{"compound": "Cd3Zn5Te8", "space_group": "Pmm2", "system": "Bi substituting for Te (site 5 of 6), 1 in 16", "method": "TM", "remark": "doubtful: it includes the strain energy of another functional's geometry", "energy of substitution [eV]": 1.8}
{"compound": "orthorhombic InAl2As3", "space_group": "Pmn21", "system": "substitutional lead impurity at the indium site, 1-in-4 replacement", "method": "SevenNet-l3i5 (machine-learned potential)", "energy of substitution [eV]": 0.8}
{"compound": "rhombohedral Pd3CuSe6", "space_group": "R3", "system": "substitutional nickel impurity at the palladium site (site 1 of 3), 1-in-12 replacement", "method": "DFT (r2SCAN)", "energy of substitution [eV]": 0.1}
{"compound": "monoclinic Nb2VCN2", "space_group": "Pm", "system": "substitutional phosphorus impurity at the carbon site (site 1 of 2), 1-in-4 replacement", "method": "SG4", "remark": "doubtful: it includes the strain energy of another functional's geometry", "energy of substitution [eV]": 0.3}
{"compound": "rhombohedral Mn3Sn2Se2", "space_group": "R-3m", "system": "substitutional antimony impurity at the tin site (12-fold site), 1-in-8 replacement", "method": "AM05", "remark": "doubtful: it includes the strain energy of another functional's geometry", "energy of substitution [eV]": 0.3}
{"compound": "Cu3SbS4", "space_group": "Pmn21", "system": "Si substituting for S (site 3 of 3), 1 in 16", "method": "SevenNet-l3i5 (machine-learned potential)", "energy of substitution [eV]": 1.0}
{"compound": "CuAlTe2", "space_group": "I-42d", "system": "Ge substituting for Al, 1 in 8", "method": "hybrid DFT (HSE06)", "remark": "doubtful: it includes the strain energy of another functional's geometry", "energy of substitution [eV]": 2.0}
{"compound": "tetragonal Ta8V", "space_group": "I4/mmm", "system": "substitutional scandium impurity at the tantalum site (14-fold site), 1-in-24 replacement", "method": "DFT-PBEsol", "remark": "doubtful", "energy of substitution [eV]": 0.8}
{"compound": "Ca2Rh3Zn", "space_group": "R-3m", "system": "Li substituting for Zn, 1 in 4", "method": "vdW-DF3-opt2", "remark": "doubtful: it includes the strain energy of another functional's geometry", "energy of substitution [eV]": 0.9}
{"compound": "monoclinic PbCdSn2Te4", "space_group": "P2/m", "system": "substitutional antimony impurity at the lead site, 1-in-4 replacement", "method": "LAK", "remark": "doubtful: it includes the strain energy of another functional's geometry", "energy of substitution [eV]": 1.2}
{"compound": "B4N3P", "space_group": "Amm2", "system": "C substituting for P, 1 in 8", "method": "MS-B86bl", "remark": "doubtful: it includes the strain energy of another functional's geometry", "energy of substitution [eV]": -2.7}
{"compound": "Y3RhPd2Sn3", "space_group": "P31m", "system": "Bi substituting for Sn, 1 in 9", "method": "hybrid DFT (HSE06)", "remark": "doubtful: the cell isn't fully relaxed", "energy of substitution [eV]": 0.4}
{"compound": "NiAg11Sn4", "space_group": "Pmm2", "system": "Bi substituting for Sn (site 1 of 4), 1 in 8", "method": "hybrid DFT (HSE06)", "remark": "doubtful: it includes the strain energy of another functional's geometry", "energy of substitution [eV]": 0.1}
{"compound": "CaPdF4", "space_group": "I4/mcm", "system": "Sc substituting for Ca, 1 in 4", "method": "PET-OMat-S (machine-learned potential)", "energy of substitution [eV]": -0.4}
{"compound": "orthorhombic La2Zn3Ga4Sn", "space_group": "C222", "system": "substitutional lithium impurity at the gallium site (site 2 of 3), 1-in-12 replacement", "method": "DFT-PBEsol", "energy of substitution [eV]": 0.3}
{"compound": "hexagonal ZrO", "system": "substitutional rhenium impurity at the zirconium site (3-fold site), 1-in-18 replacement", "method": "rMS-RPBEl", "remark": "doubtful: it includes the strain energy of another functional's geometry", "energy of substitution [eV]": 6.0}